{"compound": "cubic In2HfBr6", "space_group": "Fm-3m, no. 225", "method": "DFT-r2SCAN", "volume [Å³ per atom]": 33}
{"compound": "MgRhIn2", "space_group": "Cmcm", "system": "(041) surface", "method": "DFT-r2SCAN", "surface energy [J/m²]": 0.9}
{"compound": "rhombohedral GaCr(BO3)2", "space_group": "R-3, no. 148", "method": "DFT-r2SCAN", "shear modulus [GPa]": 123, "Young's modulus [GPa]": 309}
{"compound": "rhombohedral CsYTe2", "space_group": "R-3m, no. 166", "method": "DFT-HSE06", "calculated least direct gap [eV]": 2.78, "calculated band gap with spin-orbit coupling [eV]": 1.71}